DFT results

Formula & Symmetry & Theory & Result \\
\hline
Pb$_3$AgZr$_5$ & P6$_3$/mcm, no. 193 & r2SCAN meta-GGA & states at Fermi level with spin-orbit coupling 0.82 per eV per atom \\
Al$_7$Ag$_4$ & C2/m, no. 12 & r2SCAN meta-GGA & elastic constant (C11) 159 GPa; elastic constant (C12) 65.7 GPa; elastic constant (C13) 79.1 GPa; elastic constant (C22) 155 GPa; elastic constant (C23) 72.8 GPa; elastic constant (C33) 151 GPa \\
Ga$_{13}$Fe$_{11}$O$_{32}$ & P$\bar{1}$, no. 2 & r²SCAN+U & volume 10.5 Å³/atom \\
MoV & Pm$\bar{3}$m, no. 221 & r2SCAN meta-GGA & energy of formation -0.13 eV/atom \\
PdPt4Ag4 & I4/mmm & r2SCAN meta-GGA & states at the Fermi level 0.57 per eV per atom \\
AgLa$_2$Ba & P4mm, no. 99 & r2SCAN meta-GGA & net moment 0.32 μB/atom \\
Fe$_2$TaTi & P4/mmm, no. 123 & r2SCAN meta-GGA & interband ε2 (3 eV) 21; interband ε2 (5 eV) 14 \\
SnAu$_8$Ca$_3$ & R3m, no. 160 & r2SCAN meta-GGA & field gradient Vzz (Sn) 1.15 ×10²¹ V/m²; field gradient's asymmetry (Sn) 0.00 \\